1. zinc-blende aluminum arsenide in F-43m, Cr<sub>Al</sub> defect, total spin moment of 2 μB in the +1 charge state and 3 μB in the 0 charge state: DD-r2SCAN (remark: may be a broken-symmetry spin state; such barriers missed their lab check, and real ones can be far lower) non-radiative hole-capture barrier by Marcus theory, starting from charge state 0 0.11 eV
2. C/Ir(100) adlayer system with atomic C, simulation cell of 1.19 nm² in the surface plane: rev-vdW-DF2 (remark: the surface itself rearranges; lies above a mixture of thinner and denser layers in rev-vdW-DF2; may be far too high, as forms that rebuild the surface were set aside) φ (coverage 13.4 nm⁻²) 5.36 eV, mean Bader charge per adsorbate at 13.4 per nm² -0.53 e
3. an O vacancy near the interface of SiO2 on the polar faces of 4H-SiC, 2.6 Å into the amorphous SiO2 from interface 2, the C face, (000-1), of 4H-SiC against SiO2, total charge 0, reaction: Si-Si + H2O → Si-OH + H-Si: r²SCAN (remark: one path at one site in one model; the reactants have a lower arrangement; not checked against measurements) E<sub>IS</sub> − E(site⁰) − E(H<sub>2</sub>O, gas) -0.07 eV
4. Si<sub>3</sub>N<sub>4</sub> layer on the (001) surface of silicon, interstitial H (charge +1; 0.4 Å into the Si from the interface; nearest its centre are H at 0.0 Å, N at 1.0 Å and Si at 2.3 Å) in a stack: PBEsol on HSE06 geometries (remark: atoms' shifts narrowly missed their lab check; one small model of the interface) defect-induced Si 2p BE shift in the initial-state approximation (one atom, 3.5 Å from the defect center) 0.32 eV
5. hexagonal tungsten disulphide (WS<sub>2</sub>) in P6<sub>3</sub>/mmc, 2H polytype, pure shear stress on the (0001) plane in the [1-100] direction: r2SCAN+rVV10 separation of the tungsten–sulfur neighbours most extended by the load when sheared to 5.2% strain 2.408 Å, separation of the tungsten–sulfur neighbours most extended by the load when sheared to 5.7% strain 2.408 Å, separation of the tungsten–sulfur neighbours most extended by the load when sheared to 6.1% strain 2.408 Å, separation of the tungsten–sulfur neighbours most extended by the load when sheared to 7% strain 2.407 Å
6. Sb adatom defect in free-standing monolayer GaSe: r2SCAN+rVV10 + spin-orbit coupling (remark: such values missed their lab check) (+1/+2) charge transition level above the VBM -0.80 eV, (+1/+2) charge transition level below the CBM 3.37 eV, CTL (+2/+1) w.r.t. vacuum -6.86 eV, (0/+1) charge transition level above the VBM 0.84 eV, (0/+1) charge transition level below the CBM 1.73 eV, CTL (+1/0) w.r.t. vacuum -5.22 eV
7. gas-phase ion-pair formation e⁻ + CoH(iPr-amd) → Co(iPr-amd)⁺ + H⁻ + e⁻, iPr-amd: N,N'-diisopropylacetamidinato: PBE0-D3(BJ)//ωB97X-D3(BJ) (remark: not checked against measurements) reaction threshold energy from thermochemistry at 0 K 8.18 eV
8. O diffusion along the coincidence interface of Mo(110) with N-terminated wurtzite AlN(000-1), 6:5 heterointerface supercell, azimuthal angle 19.5°, misfit strain of 1.4% and -0.6% accommodated in AlN: r²SCAN (remark: this method missed its lab check; an idealized interface) energy of O in the substitutional position above its ground-state configuration there 0.00 eV, relative energy of interstitial O, referenced to the most stable O state there 0.27 eV